| compound | system | theory | remark | gallium-71 quadrupolar coupling C_Q [MHz] |
|---|---|---|---|---|
| amorphous indium gallium zinc oxide with an atomic ratio of In:Ga:Zn = 3:2:1 | Ga atom (bonded to 4 O; to 6 O without the defect; 2.57 Å from the defect) at an O vacancy holding one H (charge +1; as H on metal; the missing O was bonded to 1 In, 2 Ga and 1 Zn; nearest metals Ga at 1.9 Å, In at 2.4 Å, Zn at 2.5 Å, Ga at 2.6 Å and Ga at 3.5 Å) | HSE06 on r2SCAN geometries | such values missed their lab check; a learned potential made the glass | -20.9 |